First-principles data

- wurtzite AlN with Ti on 4.17% of the cation sites and C on 4.17% of the anion sites, fully relaxed, single Al46Ti2C2N46 SQS: r2SCAN+rVV10 static dielectric constant perpendicular to c at fixed strain 8.11, low-frequency dielectric constant for E ∥ c, clamped cell 10.04
- InAs (F-43m) with Mg on 3.12% of the In sites (5.6×10²⁰ cm⁻³), periodic array of neutral dopants, at the undoped r2SCAN+rVV10 lattice, no spin-orbit coupling: TASK on r2SCAN geometries (remark: the same calculation in HSE06 missed its lab check) calculated change in E_g with doping (host-like valence edge to host-like conduction edge) 0.087 eV
- AlOs (space group Pm-3m, no. 221), interstitial Cl atom: DFT (PBEsol) (remark: not checked against measurements; may not be converged with the cell's size) ΔE_f relative to the most stable Cl site (Os-rich limit set by E_f = 0 for a native defect) 2.40 eV, ΔE_f relative to the most stable Cl site (Al-rich limit set by E_f = 0 for a native defect) 3.15 eV, ΔE_f relative to the most stable Cl site (midpoint chemical potentials) 2.61 eV
- MoSi2(100) slab (space group I4/mmm, no. 139), axes: 3.2 × 3.2 × 7.9 Å: rev-vdW-DF2 (remark: not checked against measurements) surface formation energy 2.84 J/m²
- gas-phase reaction ReF3 → ReF2 + F: PBE0-D3(BJ) d(Re-F) to the leaving ligand in the reactant 1.811 Å, total Wiberg-Mayer bond order to the leaving ligand 0.88, relaxed force constant of the cleaved bond, before cleavage 544 N/m, atoms-in-molecules (AIM) charge on the leaving ligand in the reactant -0.60 e, electronic dissociation energy with fragments kept at their geometries in the reactant 544 kJ mol⁻¹
- the reaction C2H2* → CHC* + H* on Ni/Si-terminated NiSi(111) precovered with 13.0 Si per nm², 1.16 nm² cell: r2SCAN+rVV10//rev-vdW-DF2 (remark: not checked against measurements) reaction energy with each species adsorbed separately 0.60 eV
- monoclinic O2Zr (space group P2_1/c, no. 14), C-for-O substitution, charge +3, spin 1/2, on the O site with 3 Zr at a mean 2.09 Å, about C1 symmetry, nucleus: C with 2 O at 1.38 to 1.39 Å and 3 Zr at 2.33 to 2.64 Å, part of the defect and with the most spin: r2SCAN on HSE06 geometries (remark: in a test radical the isotropic part was over 25% off the all-electron value) carbon-13 contact hyperfine coupling 135 MHz, dipolar ¹³C hyperfine coupling constant T (A∥ = a_iso + 2T) 58.1 MHz
- amorphous indium gallium zinc oxide with an atomic ratio of In:Ga:Zn = 2:1:2, In atom (with a share of the trapped electrons; neighbours O at 2.10, 2.14 and 2.14 Å; nearest metal Zn at 2.54 Å; 4.03 Å from the defect) at interstitial H (charge -1; as a hydroxyl; nearest metals Zn at 2.4 Å, In at 2.5 Å, Zn at 2.7 Å, Zn at 2.7 Å and In at 2.9 Å): r2SCAN meta-GGA (remark: not checked against measurements; a learned potential made the glass; metals trap two of the electrons, and in HSE06 such forms are almost never as stable as charge +1; includes a lasting rearrangement of the glass; without the cell's charged background, about 0.2 eV higher per unit of positive charge; with the core hole its sign may differ) In 1s binding energy shift without final-state effects, relative to the In average in the defect-free film -0.11 eV, initial-state ΔBE(In 1s) vs. the same atom without the defect -0.04 eV
- L10 HgPt, after r2SCAN structural relaxation: PBEsol + Boltzmann transport with a constant relaxation time (remark: the same calculation in r2SCAN missed its lab check on Hall coefficients for a constant mean free path; the mean Hall coefficient's sign depends on the scattering that is assumed) 295 K ordinary Hall coeff. (low field, B along a, − for electrons, + for holes) -0.321 ×10⁻¹⁰ m³/C, low-field ordinary Hall coefficient R_H at 295 K for B ∥ c 1.24 ×10⁻¹⁰ m³/C, ordinary Hall coefficient R_0 in the weak-field limit at 295 K, averaged over directions (negative for electron-like carriers) 0.199 ×10⁻¹⁰ m³/C
- clean (100) facet of the cubic polymorph of TaN (distorted structure), surface Ta atom (bonded to 5 N, and to O of the adsorbate; 0.6 Å below the adsorbate-free surface's top heavy atom) beside intact adsorbed MeOH, adsorption density 0.65 nm⁻²: r2SCAN+rVV10 (remark: the thin slab distorts; the surface is metastable, as it has a lower form) shortest Ta–N bond 2.21 Å, Ta-N bond length (max) 2.29 Å, substrate–adsorbate bond distance d(Ta–O) 2.23 Å
- amorphous HfO2 with 6.7 OH per nm², surface Hf atom (bonded to 7 O, and to O of the adsorbate; 3.3 Å below the adsorbate-free surface's top heavy atom) beside reacted MeSO3H (split into CH3O3S (on Hf) and H (on O)), coverage 0.84 per nm²: r2SCAN+rVV10 (remark: one small patch, and a learned potential made the glass; other products may be lower) shortest Hf–O bond 2.07 Å, Hf-O bond length (max) 2.47 Å, substrate–adsorbate bond distance d(Hf–O) 2.54 Å
- C (space group Fd-3m), Ir on C's site, in its lowest form at each charge: HSE06 hybrid DFT ε(0/-1) − E_VBM at ΔV/V = -1.5% (hydrostatic) 4.337 eV, ε(0/-1) − E_VBM at ΔV/V = +1.5% (hydrostatic) 4.301 eV, defect level (0/-1) above E_v with -2% biaxial strain in the (001) plane, in the energetically preferred orientation 4.180 eV, Fermi level above E_V at which the stable charge state changes between 0 and -1, for the lowest-energy defect orientation at -1% strain under uniaxial stress along [110] 4.258 eV, Fermi level above E_V at which the stable charge state changes between 0 and -1, for the lowest-energy defect orientation at +1% strain under uniaxial stress along [110] 4.214 eV